Within CCSD(T)//PBE0-D3(BJ), the gas-phase reaction W(PF3)4 → W(PF3)3 + PF3 is found to have a bond dissociation enthalpy at 298 K of 165.3 kJ/mol.